Simulation summary

r2SCAN gives orthorhombic perovskite KNbO3 a net magnetization of 0.00 μB per atom.

r2SCAN predicts that ScGa7N8 [Cm] has a net magnetization of 0.00 μB per atom.

r2SCAN gives Zr7Ir3 [P63mc] a net magnetization of 0.00 μB per atom.

r2SCAN gives HfSnY [P4/nmm] (remark: the magnetic order is undecided) a net magnetization of 0.02 μB per atom.

r²SCAN+U predicts that O6ScV2 [P1] has a net magnetization of 0.11 μB per atom.

r2SCAN predicts that CuInTi [P63/mmc] has a net magnetization of 0.00 μB per atom.

r2SCAN gives Ag2S3Si [P21/c] a net magnetization of 0.00 μB per atom.

r²SCAN+rVV10 predicts that Nb3Si2 [P4/mbm] has a net magnetization of 0.00 μB per atom.

r2SCAN gives O6TeZn3 [C2/c] a net magnetization of 0.00 μB per atom.

r2SCAN predicts that Al4Fe3Mn [P4/mmm] has a net magnetization of 0.07 μB per atom.

r2SCAN predicts that RbNbTeO6 [Imma] has a net magnetization of 0.00 μB per atom.

r2SCAN gives CLa4O3 [Cmmm] a net magnetization of 0.00 μB per atom.